DFT results

Task: estimate the rev-vdW-DF2 result for Me-amd* + N2H4* → HMe-amd* + NH2NH* on the Ru(0001) surface (HMe-amd: N,N'-dimethylacetamidine, Me-amd: N,N'-dimethylacetamidinate) (remark: this method missed its lab check).
Answer: barrier height from the separately adsorbed reactants 0.53 eV

Task: estimate the rev-vdW-DF2 result for the reaction Mo(EtCp)* + H* → Mo* + EtCpH* on Mo(110) (EtCpH: 1-ethylcyclopentadiene) (remark: this method missed its lab check; the saddle is only one stage's, and another may be higher; DFT didn't follow the whole path).
Answer: barrier height from the separately adsorbed reactants 1.87 eV